DFT results

[vdW-DF2] Ga4Al3P7 (space group R3), O substituting for P (site 3 of 3), 1 in 21 (remark: doubtful): net spin magnetization integrated over the cell = 0.005 μB, maximum spin magnetic moment on a single atom = 0.000 μB